- the reaction CH3OH* → CH2OH* + H* on Ru(0001) precovered with 1.3 PhEt per nm², 1.59 nm² cell, PhEt: ethylbenzene: r²SCAN+rVV10//rev-vdW-DF2 (remark: the same calculation in rev-vdW-DF2 missed its lab check on clean surfaces' barriers; any barrier to entering the layer is left out) saddle-point energy with respect to the gaseous reactant -0.02 eV
- reaction Rh(C2H4)2(Cp)* → Rh(C2H4)2* + (Cp)* on Al/Rh-terminated RhAl(110): RPBE//rev-vdW-DF2 (remark: the saddle is mainly another motion than the bond's breaking) saddle-point energy with respect to the gaseous reactant 1.72 eV
- (CH3)3CNH2* → CH3C(CH2)(CH3)NH2* + H* on Mo(110) already carrying 3.6 × 10¹⁴ PF3/cm², A = 1.12 nm²: RPBE//rev-vdW-DF2 (remark: any barrier to entering the layer is left out) saddle-point energy with respect to the gaseous reactant 0.55 eV
- SiH4* → SiH3* + H* on Si-terminated C54-TiSi2(111) with 17.6 Ti/nm² preadsorbed, A = 1.36 nm²: optB88-vdW//rev-vdW-DF2 (remark: the same calculation in rev-vdW-DF2 missed its lab check on clean surfaces' barriers; the program warned about an electronic state; the saddle is mainly another motion than the bond's breaking) saddle-point energy with respect to the gaseous reactant -0.46 eV
- elementary step WO2Br2* + * → WO2Br* + Br* on W(110): optB88-vdW//rev-vdW-DF2 (remark: the same calculation in rev-vdW-DF2 missed its lab check) saddle-point energy with respect to the gaseous reactant -4.38 eV
- the reaction cyclo[C(CH2CH3)(SiH3)CHCHCHCH]* → cyclo[C(CH2CH3)(SiH2)CHCHCHCH]* + H* on Si-terminated NiSi2(111): RPBE//rev-vdW-DF2 saddle-point energy with respect to the gaseous reactant 1.14 eV
- the reaction Ru(tmm)(CO)3* → Ru(tmm)(CO)2* + CO* on Ru/Si-terminated CsCl-type RuSi(110), tmm: trimethylenemethane: RPBE//rev-vdW-DF2 (remark: the saddle is mainly another motion than the bond's breaking) saddle-point energy with respect to the gaseous reactant 1.85 eV
- elementary step Rh(CH2CHCH2)3* → Rh(CH2CHCH2)2(CH2CHCH)* + H* on H-covered Rh(111) with 5.1 preadsorbed H atoms per nm², A = 1.57 nm²: rev-vdW-DF2 (remark: this method missed its lab check on clean surfaces' barriers; any barrier to entering the layer is left out) saddle-point energy with respect to the gaseous reactant -0.70 eV